DFT results

compound, symmetry, system, method, remark, result, measured
tetragonal Mo₅IrB₄(111), "P4/m, no. 83", -, r²SCAN, -, work function 4.8 eV, -
monoclinic Sc₁₇Ti₁₈N₃₆, "C2/m, no. 12", -, r²SCAN, -, shear modulus 186 GPa; Young's modulus 446 GPa, -
orthorhombic GeAsTe(001), "Pnna, no. 52", -, r²SCAN, -, ionization energy 5.4 eV, -
orthorhombic lead chloride iodide (PbICl), "Pnma, no. 62", -, rev-vdW-DF2, -, computed band gap 2.6 eV, -
NaCa2Ga2N2H, I4/mmm, spin-orbit: if heavy, r²SCAN, -, "resistivity at 300 K of a square wire 8 nm wide in r2SCAN, with any correction for spin-orbit coupling 21.8 μΩ cm", -
tetragonal MgBe₃Se₄, "P4̄m2, no. 115", carriers: holes, "full matrix elements in PBEsol, on HSE06's bands", -, hole mobility from full matrix elements 67 cm²/(V s), -
tetragonal CsZn₂As₂, "I4/mmm, no. 139", -, r²SCAN, -, volume 26 Å³/atom, -
tetragonal CaSn₄Te₅, "I4/m, no. 87", temperature: 300, GGA-PBEsol, -, lattice thermal conductivity along c at 300 K by the Boltzmann equation in PBEsol 2.88 W/(m K), -
SrO2, C2/c, -, r2SCAN+rVV10, -, formation energy -2.2 eV/atom, SrO2 (I4/mmm): formation enthalpy = -641.42 kJ/mol (298 K)
orthorhombic TiSe₅, "Cmcm, no. 63", -, r2SCAN+D4, -, "barrier to sliding 2.82 meV/Å²; barrier to sliding, at the harder gap if there are two 2.82 meV/Å²", -
TaFeB, P-62m, -, "Meep, on r2SCAN", -, contrast of the mask's dense lines 94.6 %; mask's difference in best focus between two pitches 6.5 nm, -
tetragonal BaGe₂TeSe₄, "I4₁22, no. 98", -, r2SCAN+rVV10, -, density 4.91 g/cm³; cohesive energy 3.74 eV/atom, -
CsTaI6, C2/c, (112) surface, r2SCAN+rVV10, -, surface energy 0.2 J/m2, -
orthorhombic Be₂SeS, "Pmn2₁, no. 31", -, r2SCAN+rVV10, -, shear modulus 63 GPa; Young's modulus 154 GPa, -
Sc6ZrN7, R-3, -, r²SCAN, -, net magnetic moment 0.0 μB/atom, -
LiBiSe2, R-3m, "temperature: 300, bands: hse06, carriers: holes, doping: 19", r2SCAN's bands fitted to HSE06's (with spin-orbit coupling), -, "band gap of the bands used, in HSE06 with spin-orbit coupling 0.83 eV", -
triclinic Lu₄Zr₃O₁₂, "P1̄, no. 2", -, r²SCAN, without LO-TO splitting, highest zone-center phonon frequency 724 cm-1, -
rhombohedral K₃NaCa(CN₂)₃, "R3̄m, no. 166", -, r²SCAN, -, formation energy -0.8 eV/atom, -
monoclinic Na₂Tl₁₂TiNb₆O₂₄, "C2/m, no. 12", -, HSE, -, formation energy -1.9 eV/atom, -
orthorhombic vanadium disilicide (VSi₂), "F222, no. 22", (012) slab, r²SCAN, -, work function 4.5 eV, VSi2 (P6222): work function = 3.2 eV (298 K)
tetragonal Fe₂NiPd, "P4/mmm, no. 123", -, r²SCAN, -, largest atomic moment 3.10 μB; magnetisation 1.65 T; size of the spin polarisation at Fermi level 57 %; lead of parallel spins over the best other order 16 meV per magnetic atom, -
tetragonal Sr₃NiO₄, "I4/mmm, no. 139", -, r2SCAN+rVV10, -, shear modulus 49 GPa; Young's modulus 127 GPa, -
trigonal Nb₃C₂N(011̄2), "P3̄m1, no. 164", -, r²SCAN, -, surface energy 1.4 J/m2, -
orthorhombic YNiH₃, "Cmcm, no. 63", -, r²SCAN, -, net magnetic moment 0.2 μB/atom, -